compound	space group	system	theory	remark	result
cubic AlOs	Pm-3m	Ti substituting for Al (Ti_Al), element-rich limits at μ_i = μ_i(pure element) or where a vacancy formation energy reaches zero, other compounds neglected	PBEsol on r2SCAN geometries	not checked against measurements	solution energy of Ti under Os-rich conditions, relative to bulk Ti -1.61 eV; solution energy of Ti under Al-rich conditions, relative to bulk Ti -0.90 eV
orthorhombic RhSi	Pnma	Au at an interstitial site (Auᵢ)	RPBE on r2SCAN geometries	not checked against measurements; it pushes an atom of Rh off its site	dissolution energy of Au, referenced to bulk Au 3.60 eV
tetragonal O₂Ru	P4₂/mnm	C at a vacancy trap on the O sublattice, C uptake from CH₄ with H₂ evolution, at a site bordered by 3 Ru, counting the cost of creating the vacancy by moving one O to its elemental phase	RPBE on rescaled r2SCAN geometries	not checked against measurements; run without spin, though r2SCAN would give the crystal moments	energy of solution ΔE_sol (ZPE not included) 4.62 eV; ZPE-corrected solution energy (ZPE from r2SCAN) 4.07 eV
orthorhombic MoN	Pnma	vanadium at an interstitial site	PBEsol on r2SCAN geometries	not checked against measurements; the perfect host can distort, which makes this less sure	dissolution energy of V, referenced to bulk V 4.75 eV
hexagonal AlCV₂	P6₃/mmc	Y substituting for vanadium (Y_V)	r2SCAN	not checked against measurements	solution energy of Y relative to bulk Y and bulk V 2.43 eV
hexagonal AlCTi₂	P6₃/mmc	Cr at an interstitial site (Crᵢ)	optB86b-vdW on r2SCAN geometries	not checked against measurements	dissolution energy of Cr, referenced to bulk Cr 2.23 eV
hexagonal Si₃Ti₅	P6₃/mcm	Cl at a vacancy trap on the Si sublattice, Cl coordinated by 9 Ti and 2 Si, vacancy formation energy included, Cl from HCl releasing H₂, removed Si referenced to elemental Si	RPBE on rescaled r2SCAN geometries	not checked against measurements	energy of solution ΔE_sol (ZPE not included) 2.81 eV; ZPE-corrected solution energy (ZPE from r2SCAN) 2.80 eV
ZrC	Fm-3m	Ge on Zr's site	PBEsol on r2SCAN geometries	not checked against measurements	solution energy of Ge relative to bulk Ge and bulk Zr 6.50 eV
tetragonal N₂TaTi	I4₁/amd	Fe substituting for Ta (Fe_Ta), ordered alloy	RPBE on r2SCAN geometries	not checked against measurements	solution energy of Fe relative to bulk Fe and bulk Ta 1.68 eV
interstitial Bi solute atom in hydrogen-containing amorphous silicon nitride (SiN:H, 20% H)	-	net charge +1, Fermi energy at midgap, cell average over ground-state sites	PBEsol on r2SCAN geometries	not checked against measurements; the glass is a bond-switching model; the guest binds to a flaw of the glass in some cells	heat of solution relative to bulk Bi 2.36 eV; insertion energy relative to an isolated Bi atom -0.54 eV
RhAl	Pm-3m	Sb on Al's site	RPBE on r2SCAN geometries	not checked against measurements	solution energy of Sb relative to bulk Sb and bulk Al 3.16 eV
hexagonal AlNTi₂	P6₃/mmc	Ca substituting for Ti (Ca_Ti)	RPBE on r2SCAN geometries	not checked against measurements	solution energy of Ca relative to bulk Ca and bulk Ti 2.56 eV
an extra La atom in amorphous GeO2	-	charge +3, Fermi level at mid-gap, mean over cells' lowest sites	DD-PBE0 on r2SCAN geometries	not checked against measurements; a learned potential made the glass	insertion energy relative to an isolated La atom -10.61 eV
orthorhombic NiSi	Pnma	Cr substituting for Si (Cr_Si), element-rich limits at μ_i = μ_i(pure element) or where a vacancy formation energy reaches zero, other compounds neglected	r2SCAN	not checked against measurements	solution energy of Cr under Ni-rich conditions, relative to bulk Cr 0.73 eV; solution energy of Cr under Si-rich conditions, relative to bulk Cr 1.67 eV
Ni2Si	Pnma	Al on Ni's site, the lowest of the inequivalent sites	optB86b-vdW on r2SCAN geometries	not checked against measurements	solution energy of Al relative to bulk Al and bulk Ni 0.85 eV
Ir interstitial in a-ZnSnO₃	-	net charge -1, Fermi energy at midgap, cell average over ground-state sites	r2SCAN+rVV10 on r2SCAN geometries	not checked against measurements; a learned potential made the glass; charge or spin leaves the guest in some cells	heat of solution relative to bulk Ir 3.43 eV; insertion energy relative to an isolated Ir atom -4.15 eV
GeSe₂ (amorphous)	-	one triplet O2 molecule, at the minimum-energy site of one simulation cell, centre 3.39 Å from the closest atom of the guest-free glass, closest contact O···Se = 3.38 Å	rev-vdW-DF2 on r2SCAN+rVV10 geometries	not checked against measurements; a learned potential made the glass; the search can miss sites where the gas takes an electron or reacts	E_sol (vs. free gas, < 0 if bound) -0.23 eV
tetragonal AlN₂Ti	I4₁/amd	Sb substituting for N (Sb_N), ordered alloy	r2SCAN	not checked against measurements	solution energy of Sb relative to bulk Sb and N₂ 12.89 eV
hexagonal Os	P6₃/mmc	substitutional Au dopant (Au_Os)	RPBE on r2SCAN geometries	not checked against measurements	dissolution energy of Au, referenced to bulk Au 2.14 eV
cubic RuSi	Pm-3m	He at an interstitial site (Heᵢ), lowest-energy site, He coordinated by 1 Si and 1 Ru, relative to He gas	RPBE on rescaled r2SCAN geometries	not checked against measurements	energy of solution ΔE_sol (ZPE not included) 6.06 eV; ZPE-corrected solution energy (ZPE from r2SCAN) 6.19 eV
cubic AlNi	Pm-3m	Ca substituting for Ni (Ca_Ni)	PBEsol on r2SCAN geometries	not checked against measurements; may not be converged with the cell's size	solution energy of Ca relative to bulk Ca and bulk Ni 3.92 eV
tetragonal Al₃Ru₂	I4/mmm	Sc substituting for Ru (Sc_Ru)	PBEsol on r2SCAN geometries	not checked against measurements	solution energy of Sc relative to bulk Sc and bulk Ru 1.19 eV
Au	Fm-3m	Bi on Au's site	r2SCAN	not checked against measurements	dissolution energy of Bi, referenced to bulk Bi 0.73 eV
hexagonal B₂Ti	P6/mmm	Bi substituting for B (Bi_B)	RPBE on r2SCAN geometries	not checked against measurements; may not be converged with the cell's size	solution energy of Bi relative to bulk Bi and bulk B 11.98 eV